cyclo[C(C(C)(CH))CHCHC(CH2)CHCH](ads) + O(ads) → cyclo[C(C(C)2)CHCHC(CH2)CHCH](ads) + OH(ads) on Ru(0001) by harmonic transition-state theory on r2SCAN+rVV10//rev-vdW-DF2 (remark: the same calculation in rev-vdW-DF2 missed its lab check on barriers) -> log10 of the forward rate constant in s⁻¹ (200 °C, per site at unit coverages) -3.5, log10 of the forward rate constant in s⁻¹ (300 °C, per site at unit coverages) -0.5, log10 of the forward rate constant in s⁻¹ (400 °C, per site at unit coverages) 1.6, log10 of the backward rate constant in s⁻¹ (300 °C, per site at unit coverages) 4.7